formula	symmetry	method	arithmetic mean of the Voigt and Reuss shear moduli [GPa]	modulus of elasticity (Hill average) [GPa]	elastic stiffness coefficient c11 [GPa]	elastic stiffness coefficient c12 [GPa]	elastic stiffness coefficient c13 [GPa]	elastic stiffness coefficient c33 [GPa]
SrPd3Cu2	P6/mmm	PET-OMat-S (machine-learned potential)	43.84	114.0	142.8	61.71	68.01	183.5